Simulation summary

PdY4Ge3 [Pmm2, no. 25] by r2SCAN meta-GGA → unscreened intraband plasma energy 2.75 eV, smallest eigenvalue of the unscreened plasma frequency tensor 1.62 eV, ħω of the lowest plasmon 14.33 eV, solar absorptance αs (opaque) 49 %, luminous transmittance of a 10 nm thick film 34 %, width of the energy range where the principal components of Re ε differ in sign 0.00 eV
LaZnIn2 [Cmcm] by r2SCAN meta-GGA → unscreened intraband plasma energy 2.46 eV, smallest eigenvalue of the unscreened plasma frequency tensor 2.17 eV, ħω of the lowest plasmon 11.90 eV, solar absorptance αs (opaque) 39 %, luminous transmittance of a 10 nm thick film 16 %, width of the energy range where the principal components of Re ε differ in sign 0.00 eV
La6CuAg5 [Cmmm] by r2SCAN meta-GGA → unscreened intraband plasma energy 4.44 eV, smallest eigenvalue of the unscreened plasma frequency tensor 4.28 eV, ħω of the lowest plasmon 10.65 eV, plasmonic FOM (−Re ε/Im ε) at 633 nm 0.26, solar absorptance αs (opaque) 41 %, luminous transmittance of a 10 nm thick film 33 %
Zr4NiAu [P4/mcc] by r2SCAN meta-GGA → unscreened intraband plasma energy 2.49 eV, smallest eigenvalue of the unscreened plasma frequency tensor 2.26 eV, ħω of the lowest plasmon 15.62 eV, plasmonic FOM (−Re ε/Im ε) at 633 nm 0.49, solar absorptance αs (opaque) 34 %, luminous transmittance of a 10 nm thick film 26 %
Al2GaCu9 [P4/mmm, no. 123] by r2SCAN meta-GGA → unscreened intraband plasma energy 8.52 eV, smallest eigenvalue of the unscreened plasma frequency tensor 8.47 eV, ħω of the lowest plasmon 16.62 eV, plasmonic FOM (−Re ε/Im ε) at 633 nm 1.8, solar absorptance αs (opaque) 22 %, luminous transmittance of a 10 nm thick film 44 %
In4Mg5 [P63/mcm, no. 193] by r2SCAN meta-GGA → unscreened intraband plasma energy 6.72 eV, smallest eigenvalue of the unscreened plasma frequency tensor 6.47 eV, ħω of the lowest plasmon 11.31 eV, plasmonic FOM (−Re ε/Im ε) at 633 nm 2.2, solar absorptance αs (opaque) 12 %, luminous transmittance of a 10 nm thick film 17 %
BiCu [Pmma, no. 51] by r²SCAN+rVV10 → unscreened intraband plasma energy 4.96 eV, smallest eigenvalue of the unscreened plasma frequency tensor 2.11 eV, ħω of the lowest plasmon 13.24 eV, plasmonic FOM (−Re ε/Im ε) at 633 nm 0.08, solar absorptance αs (opaque) 39 %, luminous transmittance of a 10 nm thick film 24 %
Sn2AgMg2 [Cmmm, no. 65] by r2SCAN meta-GGA → unscreened intraband plasma energy 7.84 eV, smallest eigenvalue of the unscreened plasma frequency tensor 6.81 eV, ħω of the lowest plasmon 12.45 eV, plasmonic FOM (−Re ε/Im ε) at 633 nm 3.0, solar absorptance αs (opaque) 13 %, luminous transmittance of a 10 nm thick film 24 %